perturbation theory (r2SCAN) run on Pb₇Bi₄Te₁₃ [No. 2], temperature: 600, bands: hse06, carriers: electrons, doping: 19 finished: high-frequency dielectric constant used as input to AMSET = 23.9
r²SCAN run on FeCo6Ga5 [Cmmm] finished: ρ_calc = 9.01 g/cm3, formation energy with respect to competing phases = 20 meV atom⁻¹, cohesion energy = 4.12 eV per atom, N(EF) = 0.31 per eV per atom